Relaxed structures from a DFT study of interstitial Fe at the Frank partial of vacancy type in Si (Fd-3m)

They can include metastable forms and reference structures, such as a clean host or a free molecule. Learned potentials proposed many of the starting structures, and made any amorphous part.

The defect in the dipole's cell (FeSi616, charge +1, net moment 3 μB), relaxed in r2SCAN:
617
Lattice="21.269 -20.057 -2.2998 19.0102 20.057 1.6686 0 0 15.3992" pbc="T T T"
Si 31.863 -7.052 -0.556
Si 34.041 -6.052 -0.589
Si 34.054 -3.657 -0.612
Si 29.586 -3.156 -0.608
Si 36.286 -2.792 -0.622
Si 23.001 -13.382 -0.361
Si 23.028 -11.03 -0.365
Si 29.715 -10.594 -0.447
Si 25.257 -10.157 -0.395
Si 25.288 -7.798 -0.394
Si 20.737 -7.295 -0.357
Si 27.479 -6.796 -0.434
Si 20.729 -4.987 -0.351
Si 27.505 -4.419 -0.419
Si 22.931 -4.209 -0.361
Si 18.593 -1.135 -0.365
Si 18.442 -17.281 -0.338
Si 20.715 -16.524 -0.347
Si 20.746 -14.174 -0.339
Si 16.187 -13.321 -0.301
Si 16.2 -10.959 -0.292
Si 18.482 -10.339 -0.328
Si 18.497 -8.02 -0.335
Si 14.017 -6.88 -0.291
Si 14.034 -4.546 -0.328
Si 16.34 -4.169 -0.343
Si 22.757 -1.929 -0.289
Si 11.758 -9.711 -0.19
Si 11.727 -7.322 -0.162
Si 24.866 -1.103 -0.216
Si 7.357 -6.048 -0.081
Si 24.843 1.165 -0.117
Si 7.393 -3.631 -0.041
Si 9.662 -2.882 -0.046
Si 2.823 -0.381 0.043
Si 27.124 1.396 0.044
Si 7.313 0.441 0.13
Si 9.548 -0.345 0.242
Si 30.743 0.349 1.078
Si 32.975 -0.435 1.193
Si 30.737 -3.89 1.322
Si 32.917 -2.872 1.308
Si 13.177 -1.366 1.277
Si 39.708 -0.381 1.303
Si 37.461 0.392 1.28
Si 30.722 -6.321 1.37
Si 15.455 -1.137 1.434
Si 30.638 2.89 1.365
Si 32.897 3.647 1.37
Si 32.925 6.062 1.413
Si 26.372 -13.253 1.537
Si 26.398 -10.876 1.525
Si 28.578 -9.877 1.484
Si 28.615 -7.487 1.479
Si 24.124 -7.134 1.538
Si 26.311 -3.856 1.53
Si 15.431 1.128 1.531
Si 28.535 7.349 1.516
Si 28.522 9.743 1.516
Si 21.865 -17.287 1.575
Si 24.122 -16.487 1.568
Si 17.322 -14.126 1.615
Si 24.144 -14.124 1.561
Si 19.599 -13.421 1.589
Si 19.625 -11.082 1.591
Si 21.879 -10.313 1.564
Si 15.11 -10.094 1.64
Si 21.897 -7.98 1.564
Si 15.107 -7.75 1.627
Si 17.396 -7.241 1.592
Si 17.417 -4.943 1.582
Si 24.122 -4.806 1.555
Si 19.635 -4.225 1.577
Si 12.965 -3.654 1.595
Si 19.606 -1.92 1.568
Si 21.749 -1.148 1.631
Si 17.538 1.95 1.606
Si 26.248 6.902 1.618
Si 24.08 10.982 1.617
Si 24.095 13.344 1.625
Si 12.837 -10.647 1.712
Si 26.07 -1.567 1.714
Si 21.697 1.152 1.682
Si 17.358 4.228 1.679
Si 23.944 4.187 1.661
Si 12.774 4.423 1.739
Si 26.249 4.569 1.653
Si 19.558 5.006 1.671
Si 19.546 7.313 1.677
Si 14.991 7.808 1.714
Si 21.784 8.041 1.658
Si 15.024 10.167 1.715
Si 21.799 10.359 1.65
Si 17.252 11.042 1.686
Si 17.282 13.394 1.682
Si 19.537 14.187 1.662
Si 19.567 16.537 1.668
Si 21.839 17.292 1.661
Si 8.414 -6.997 1.824
Si 10.657 -6.367 1.789
Si 10.661 -3.948 1.837
Si 23.839 1.917 1.787
Si 12.802 6.801 1.753
Si 10.566 10.6 1.767
Si 3.979 -3.551 1.911
Si 6.248 -2.8 1.9
Si 3.997 2.802 1.944
Si 10.693 3.148 1.933
Si 6.232 3.663 1.935
Si 6.242 6.058 1.91
Si 8.42 7.058 1.877
Si 6.197 -0.387 2.03
Si 27.687 0.136 2.025
Si 3.96 0.409 1.98
Si 10.567 0.682 2.224
Si 29.721 -0.672 2.948
Si 12.605 -0.117 3.144
Si 34.089 0.399 3.143
Si 34.053 -3.655 3.237
Si 29.591 -3.14 3.238
Si 36.286 -2.792 3.228
Si 36.325 -0.398 3.193
Si 31.863 -7.052 3.294
Si 34.04 -6.049 3.261
Si 34.039 2.813 3.277
Si 36.306 3.567 3.262
Si 29.623 3.961 3.331
Si 31.87 7.021 3.35
Si 29.715 -10.593 3.403
Si 27.48 -6.791 3.416
Si 27.509 -4.413 3.43
Si 16.451 -1.9 3.379
Si 29.632 6.379 3.391
Si 18.446 -17.279 3.511
Si 20.717 -16.523 3.503
Si 20.744 -14.173 3.509
Si 23 -13.381 3.489
Si 16.189 -13.322 3.547
Si 23.029 -11.029 3.484
Si 18.482 -10.34 3.521
Si 25.258 -10.156 3.455
Si 18.497 -8.022 3.514
Si 25.29 -7.796 3.455
Si 20.736 -7.297 3.493
Si 20.727 -4.99 3.498
Si 14.035 -4.546 3.521
Si 16.34 -4.169 3.506
Si 22.927 -4.214 3.489
Si 18.593 -1.136 3.484
Si 18.542 1.164 3.535
Si 14.223 1.585 3.451
Si 25.171 10.118 3.534
Si 27.444 10.669 3.463
Si 16.201 -10.96 3.556
Si 14.018 -6.88 3.557
Si 22.752 -1.935 3.56
Si 24.86 -1.113 3.634
Si 20.684 1.936 3.597
Si 27.32 3.669 3.575
Si 13.974 3.87 3.639
Si 20.652 4.242 3.592
Si 16.163 4.821 3.615
Si 22.869 4.962 3.587
Si 16.158 7.147 3.631
Si 22.883 7.259 3.579
Si 25.171 7.774 3.552
Si 18.384 7.996 3.606
Si 18.403 10.328 3.606
Si 13.883 10.886 3.645
Si 20.656 11.099 3.581
Si 13.911 13.262 3.634
Si 20.683 13.438 3.582
Si 16.138 14.135 3.61
Si 22.96 14.142 3.558
Si 16.161 16.499 3.603
Si 18.417 17.299 3.596
Si 11.76 -9.715 3.655
Si 11.729 -7.327 3.687
Si 24.832 1.153 3.733
Si 11.666 7.495 3.691
Si 11.704 9.885 3.686
Si 7.359 -6.054 3.766
Si 7.393 -3.635 3.807
Si 9.662 -2.883 3.803
Si 9.56 6.326 3.801
Si 2.822 -0.381 3.892
Si 0.575 0.393 3.868
Si 27.11 1.382 3.892
Si 7.367 2.878 3.863
Si 9.548 3.895 3.851
Si 7.313 0.441 3.98
Si 9.548 -0.346 4.091
Si 30.739 0.356 4.928
Si 32.972 -0.432 5.041
Si 13.177 -1.366 5.126
Si 37.461 0.393 5.129
Si 30.722 -6.318 5.219
Si 30.736 -3.886 5.169
Si 32.917 -2.868 5.158
Si 39.708 -0.381 5.154
Si 30.624 2.892 5.218
Si 32.89 3.65 5.214
Si 28.578 -9.876 5.334
Si 28.615 -7.486 5.328
Si 15.456 -1.137 5.284
Si 32.927 6.069 5.257
Si 28.552 7.349 5.334
Si 21.865 -17.287 5.426
Si 24.122 -16.487 5.419
Si 24.144 -14.124 5.41
Si 19.599 -13.421 5.439
Si 26.372 -13.253 5.387
Si 19.625 -11.083 5.44
Si 26.398 -10.876 5.375
Si 21.879 -10.313 5.414
Si 21.897 -7.981 5.413
Si 17.396 -7.242 5.442
Si 24.124 -7.135 5.388
Si 17.416 -4.944 5.432
Si 24.121 -4.808 5.404
Si 19.634 -4.226 5.427
Si 26.311 -3.858 5.379
Si 12.965 -3.654 5.444
Si 19.604 -1.921 5.418
Si 15.43 1.128 5.381
Si 28.524 9.738 5.367
Si 17.323 -14.126 5.462
Si 15.11 -10.095 5.487
Si 15.106 -7.75 5.475
Si 21.746 -1.149 5.481
Si 21.694 1.151 5.532
Si 17.538 1.949 5.456
Si 17.358 4.228 5.529
Si 23.946 4.185 5.512
Si 26.251 4.565 5.498
Si 19.559 5.006 5.52
Si 26.265 6.899 5.465
Si 19.545 7.312 5.526
Si 21.783 8.04 5.506
Si 21.8 10.358 5.5
Si 17.252 11.042 5.535
Si 24.08 10.981 5.466
Si 24.095 13.343 5.475
Si 17.283 13.394 5.532
Si 19.537 14.187 5.512
Si 19.567 16.537 5.518
Si 21.839 17.292 5.511
Si 12.837 -10.647 5.561
Si 10.657 -6.368 5.635
Si 26.066 -1.572 5.564
Si 23.835 1.916 5.636
Si 12.775 4.423 5.589
Si 12.802 6.8 5.603
Si 14.992 7.807 5.564
Si 15.024 10.167 5.564
Si 10.566 10.6 5.617
Si 8.414 -6.998 5.674
Si 10.662 -3.948 5.686
Si 6.248 -2.8 5.748
Si 8.42 7.059 5.727
Si 3.978 -3.551 5.76
Si 3.96 0.409 5.829
Si 3.996 2.802 5.794
Si 10.693 3.148 5.782
Si 6.231 3.663 5.785
Si 6.242 6.058 5.759
Si 6.197 -0.387 5.879
Si 27.683 0.129 5.872
Si 10.567 0.683 6.073
Si 29.719 -0.672 6.794
Si 36.323 -0.398 7.042
Si 12.605 -0.117 6.994
Si 34.087 0.398 6.991
Si 31.864 -7.053 7.141
Si 34.04 -6.049 7.11
Si 34.052 -3.655 7.085
Si 29.59 -3.14 7.087
Si 36.286 -2.792 7.077
Si 34.039 2.813 7.117
Si 36.306 3.567 7.11
Si 16.451 -1.901 7.23
Si 29.622 3.961 7.19
Si 29.632 6.379 7.225
Si 31.87 7.021 7.197
Si 23.001 -13.382 7.338
Si 23.029 -11.03 7.334
Si 29.715 -10.594 7.252
Si 25.258 -10.156 7.305
Si 25.289 -7.797 7.305
Si 20.735 -7.297 7.343
Si 27.48 -6.792 7.266
Si 20.726 -4.991 7.348
Si 27.509 -4.413 7.28
Si 22.927 -4.215 7.339
Si 18.593 -1.136 7.334
Si 14.222 1.585 7.301
Si 27.444 10.669 7.308
Si 18.442 -17.281 7.36
Si 20.715 -16.524 7.354
Si 20.746 -14.174 7.357
Si 16.188 -13.321 7.394
Si 16.2 -10.959 7.403
Si 18.482 -10.34 7.37
Si 18.496 -8.022 7.363
Si 14.017 -6.881 7.405
Si 14.034 -4.546 7.371
Si 16.339 -4.17 7.356
Si 22.748 -1.936 7.41
Si 18.541 1.163 7.386
Si 20.683 1.935 7.448
Si 27.319 3.668 7.423
Si 20.651 4.241 7.442
Si 22.869 4.961 7.436
Si 22.884 7.259 7.427
Si 25.171 7.773 7.39
Si 25.171 10.117 7.382
Si 20.656 11.099 7.43
Si 20.683 13.438 7.432
Si 22.959 14.143 7.408
Si 18.417 17.299 7.446
Si 11.758 -9.713 7.501
Si 11.727 -7.324 7.536
Si 24.856 -1.114 7.483
Si 13.974 3.87 7.489
Si 16.163 4.821 7.464
Si 16.158 7.147 7.481
Si 11.667 7.494 7.54
Si 18.384 7.996 7.456
Si 11.704 9.884 7.535
Si 18.403 10.328 7.456
Si 13.883 10.886 7.495
Si 13.911 13.262 7.483
Si 16.138 14.135 7.46
Si 16.161 16.498 7.452
Si 7.357 -6.049 7.612
Si 24.83 1.151 7.581
Si 7.393 -3.632 7.656
Si 9.662 -2.882 7.652
Si 2.822 -0.381 7.742
Si 0.576 0.393 7.718
Si 27.108 1.38 7.738
Si 7.367 2.877 7.713
Si 9.548 3.895 7.701
Si 9.56 6.326 7.651
Si 7.312 0.441 7.829
Si 9.548 -0.345 7.94
Si 30.737 0.353 8.778
Si 32.971 -0.433 8.889
Si 30.738 -3.894 9.014
Si 32.916 -2.871 9.007
Si 13.177 -1.365 8.976
Si 39.708 -0.381 9.003
Si 37.461 0.392 8.978
Si 30.723 -6.324 9.067
Si 15.456 -1.137 9.134
Si 30.638 2.899 9.074
Si 32.898 3.649 9.058
Si 32.928 6.063 9.1
Si 26.372 -13.253 9.236
Si 26.398 -10.877 9.224
Si 28.578 -9.878 9.183
Si 28.615 -7.488 9.177
Si 24.123 -7.135 9.238
Si 26.309 -3.859 9.229
Si 15.43 1.128 9.231
Si 28.531 7.348 9.151
Si 28.522 9.742 9.218
Si 21.865 -17.288 9.275
Si 24.123 -16.487 9.268
Si 17.329 -14.132 9.302
Si 24.144 -14.124 9.26
Si 19.604 -13.422 9.288
Si 19.624 -11.083 9.29
Si 21.878 -10.314 9.264
Si 15.108 -10.094 9.335
Si 21.896 -7.981 9.263
Si 15.104 -7.748 9.325
Si 17.395 -7.242 9.291
Si 17.416 -4.944 9.282
Si 24.12 -4.808 9.254
Si 19.634 -4.227 9.276
Si 12.965 -3.653 9.294
Si 19.605 -1.921 9.269
Si 21.747 -1.149 9.332
Si 17.538 1.95 9.306
Si 26.249 4.565 9.343
Si 26.248 6.898 9.313
Si 21.799 10.359 9.349
Si 24.08 10.982 9.314
Si 24.095 13.343 9.324
Si 12.831 -10.627 9.416
Si 26.061 -1.572 9.414
Si 21.695 1.15 9.383
Si 17.358 4.228 9.379
Si 23.944 4.185 9.363
Si 12.774 4.423 9.438
Si 19.558 5.006 9.37
Si 19.546 7.312 9.376
Si 14.991 7.807 9.414
Si 21.784 8.041 9.354
Si 15.024 10.167 9.414
Si 17.252 11.042 9.385
Si 17.282 13.394 9.381
Si 19.537 14.187 9.362
Si 19.567 16.537 9.368
Si 21.839 17.293 9.36
Si 8.412 -6.989 9.521
Si 10.656 -6.363 9.484
Si 10.661 -3.945 9.535
Si 23.837 1.915 9.486
Si 12.802 6.8 9.453
Si 10.567 10.599 9.466
Si 3.979 -3.551 9.61
Si 6.248 -2.8 9.598
Si 3.997 2.802 9.643
Si 10.693 3.148 9.632
Si 6.232 3.663 9.634
Si 6.242 6.057 9.609
Si 8.42 7.058 9.576
Si 6.197 -0.387 9.729
Si 27.678 0.13 9.719
Si 3.96 0.409 9.679
Si 10.566 0.682 9.922
Si 29.708 -0.703 10.624
Si 12.604 -0.117 10.844
Si 34.087 0.399 10.837
Si 34.053 -3.657 10.933
Si 29.588 -3.161 10.933
Si 36.286 -2.791 10.927
Si 36.324 -0.397 10.891
Si 31.863 -7.053 10.992
Si 34.041 -6.051 10.96
Si 34.031 2.814 10.965
Si 36.303 3.562 10.963
Si 31.877 7.04 11.031
Si 29.715 -10.594 11.102
Si 27.479 -6.797 11.115
Si 27.504 -4.42 11.129
Si 16.452 -1.898 11.08
Si 29.632 3.947 11.061
Si 29.601 6.45 11.078
Si 18.445 -17.281 11.211
Si 20.717 -16.524 11.203
Si 20.746 -14.174 11.209
Si 23.001 -13.382 11.188
Si 16.226 -13.319 11.247
Si 23.028 -11.03 11.184
Si 18.482 -10.343 11.221
Si 25.257 -10.158 11.155
Si 18.494 -8.022 11.214
Si 25.288 -7.799 11.155
Si 20.735 -7.297 11.193
Si 20.727 -4.99 11.198
Si 14.036 -4.542 11.221
Si 16.341 -4.168 11.206
Si 22.928 -4.212 11.189
Si 18.594 -1.135 11.185
Si 18.542 1.165 11.236
Si 14.222 1.585 11.151
Si 25.169 7.777 11.244
Si 25.169 10.121 11.233
Si 27.44 10.681 11.155
Si 16.194 -10.954 11.256
Si 14.02 -6.876 11.256
Si 22.752 -1.932 11.262
Si 24.861 -1.108 11.336
Si 20.684 1.937 11.298
Si 27.317 3.684 11.275
Si 13.973 3.87 11.339
Si 20.651 4.242 11.292
Si 16.163 4.821 11.314
Si 22.868 4.964 11.286
Si 16.158 7.148 11.33
Si 22.882 7.261 11.277
Si 18.384 7.996 11.305
Si 18.403 10.328 11.305
Si 13.883 10.886 11.344
Si 20.656 11.1 11.279
Si 13.911 13.262 11.332
Si 20.683 13.438 11.282
Si 16.138 14.135 11.31
Si 22.959 14.143 11.257
Si 16.161 16.499 11.302
Si 18.417 17.299 11.295
Si 11.76 -9.694 11.354
Si 11.73 -7.31 11.386
Si 24.84 1.159 11.43
Si 11.666 7.495 11.39
Si 11.704 9.884 11.385
Si 7.357 -6.049 11.465
Si 7.393 -3.632 11.507
Si 9.662 -2.882 11.503
Si 9.56 6.326 11.5
Si 2.823 -0.381 11.592
Si 0.576 0.392 11.568
Si 27.123 1.389 11.587
Si 7.367 2.877 11.563
Si 9.548 3.895 11.55
Si 7.313 0.441 11.679
Si 9.548 -0.345 11.791
Si 30.731 0.261 12.617
Si 32.987 -0.442 12.74
Si 13.177 -1.365 12.826
Si 37.461 0.392 12.828
Si 30.722 -6.322 12.919
Si 30.734 -3.891 12.869
Si 32.919 -2.879 12.858
Si 39.708 -0.381 12.853
Si 30.624 2.779 12.927
Si 32.871 3.613 12.916
Si 28.578 -9.878 13.033
Si 28.614 -7.489 13.028
Si 15.456 -1.137 12.984
Fe 30.681 5.371 12.979
Si 32.959 6.097 12.959
Si 28.523 7.406 13.033
Si 21.866 -17.287 13.125
Si 24.123 -16.487 13.118
Si 24.144 -14.125 13.11
Si 19.604 -13.421 13.139
Si 26.372 -13.253 13.086
Si 19.624 -11.082 13.141
Si 26.398 -10.877 13.074
Si 21.879 -10.313 13.114
Si 21.897 -7.98 13.113
Si 17.396 -7.242 13.142
Si 24.124 -7.133 13.088
Si 17.417 -4.943 13.132
Si 24.123 -4.805 13.104
Si 19.635 -4.225 13.127
Si 26.313 -3.854 13.079
Si 12.966 -3.652 13.145
Si 19.606 -1.919 13.119
Si 15.43 1.129 13.081
Si 28.522 9.782 13.069
Si 17.329 -14.132 13.175
Si 15.109 -10.093 13.192
Si 15.105 -7.747 13.177
Si 21.748 -1.147 13.182
Si 21.7 1.154 13.232
Si 17.538 1.95 13.156
Si 17.357 4.229 13.229
Si 23.943 4.19 13.212
Si 26.249 4.573 13.197
Si 19.557 5.007 13.22
Si 26.249 6.904 13.165
Si 19.545 7.313 13.226
Si 21.783 8.041 13.206
Si 21.798 10.359 13.199
Si 17.252 11.042 13.235
Si 24.078 10.983 13.165
Si 24.094 13.345 13.174
Si 17.282 13.394 13.231
Si 19.537 14.187 13.212
Si 19.567 16.537 13.218
Si 21.839 17.292 13.21
Si 12.83 -10.623 13.259
Si 10.656 -6.362 13.339
Si 26.073 -1.565 13.263
Si 23.843 1.92 13.336
Si 12.774 4.423 13.288
Si 12.802 6.801 13.303
Si 14.992 7.807 13.263
Si 15.024 10.167 13.264
Si 10.566 10.599 13.316
Si 8.412 -6.987 13.376
Si 10.662 -3.944 13.386
Si 6.248 -2.8 13.449
Si 8.42 7.058 13.427
Si 3.979 -3.551 13.46
Si 3.96 0.408 13.529
Si 3.997 2.802 13.493
Si 10.693 3.148 13.482
Si 6.232 3.663 13.484
Si 6.242 6.057 13.459
Si 6.197 -0.387 13.579
Si 27.689 0.141 13.575
Si 10.566 0.682 13.773
Si 29.71 -0.695 14.51
Si 36.325 -0.397 14.742
Si 12.605 -0.117 14.694
Si 34.088 0.398 14.694
Si 34.032 2.813 14.829
Si 36.304 3.563 14.809
Si 16.451 -1.9 14.929
Si 29.638 3.932 14.862
Si 29.608 6.446 14.935
Si 31.878 7.046 14.915
Si 14.222 1.585 15.001
Si 27.439 10.683 15.016
Si 18.543 1.164 15.084
Si 20.685 1.937 15.147
Si 27.323 3.693 15.122
Si 20.65 4.242 15.141
Si 22.867 4.964 15.137
Si 22.882 7.261 15.128
Si 25.169 7.777 15.097
Si 25.169 10.121 15.082
Si 20.656 11.1 15.13
Si 20.683 13.438 15.132
Si 22.959 14.143 15.108
Si 18.418 17.299 15.145
Si 13.973 3.87 15.189
Si 16.163 4.821 15.164
Si 16.158 7.148 15.181
Si 11.666 7.494 15.24
Si 18.384 7.996 15.156
Si 11.704 9.884 15.235
Si 18.403 10.328 15.155
Si 13.883 10.885 15.194
Si 13.912 13.262 15.183
Si 16.138 14.135 15.159
Si 16.161 16.499 15.152
Si 0.576 0.393 15.418
Si 7.367 2.877 15.413
Si 9.548 3.895 15.401
Si 9.56 6.326 15.35
